First-principles data

Crystal	Space group	System	Theory	Remark	Result
trigonal InGa₂TeSe₂	P3m1	biaxially strained by +2.4% in the (0001) plane	r2SCAN+D3(BJ)	-	strain energy per atom 9.290 meV/atom; ⟨σ_∥⟩ (tension positive) 2.120 GPa
rhombohedral V₂IrC	R3m	under uniaxial strain of +1% in the [112̄0] direction, other dimensions fixed	PET-OMat-S (machine-learned potential)	-	strain energy per atom 1.650 meV/atom; uniaxial stress (tension positive) 4.426 GPa
tetragonal B₂NP	P4̄m2	biaxially strained by +1.5% in the (110) plane	mBEEF	-	strain energy per atom 6.300 meV/atom; ⟨σ_∥⟩ (tension positive) 8.223 GPa
monoclinic Zr₈AgAuIn₂	C2/m	+3% (001) biaxial strain, out-of-plane dimension fixed	DFT-HSE06	doubtful	strain energy per atom 24.65 meV/atom
8H-ZnS	P6₃mc	biaxially strained by -1.2% in the (101̄0) plane	MACE-MPA-0 (machine-learned potential)	-	strain energy per atom 2.258 meV/atom; ⟨σ_∥⟩ (tension positive) -1.500 GPa
rhombohedral RaSrSTe	R3m	under uniaxial strain of +3% in the [0001] direction, other dimensions fixed	DFT-r2SCAN	-	strain energy per atom 6.249 meV/atom; uniaxial stress (tension positive) 1.799 GPa
Al2WO6	P-31m	-1.2% biaxial strain in the (0001) plane	PET-OMat-S (machine-learned potential)	-	strain energy per atom 3.997 meV/atom; ⟨σ_∥⟩ (tension positive) -5.612 GPa
chalcopyrite AgAlS2	I-42d	+2.4% biaxial strain in the (110) plane	DFT-PBEsol	-	strain energy per atom 8.210 meV/atom; ⟨σ_∥⟩ (tension positive) 2.658 GPa
cubic Au₃Cu	Pm3̄m	shear strain of +3.6% between the [110] and [001] directions	MS1	-	strain energy per atom 1.572 meV/atom; shearing stress 1.423 GPa
monoclinic IrN₂	P2₁/c	ε_[100] = +0.75%, uniaxial	DFT-PBEsol	-	strain energy per atom 1.145 meV/atom; uniaxial stress (tension positive) 5.382 GPa
orthorhombic Mg₃Hf₂TiIr₃Ga₃	Imm2	biaxially strained by +1.2% in the (001) plane	DFT-PBEsol	-	strain energy per atom 1.408 meV/atom; ⟨σ_∥⟩ (tension positive) 1.231 GPa
yuanjiangite (AuSn)	-	ε_[112̄0] = -0.5%, uniaxial	DFT-HSE06	doubtful: differences from other cells or methods may come from unequal k-meshes, smearings or other settings	strain energy per atom 0.141 meV/atom; uniaxial stress (tension positive) -0.379 GPa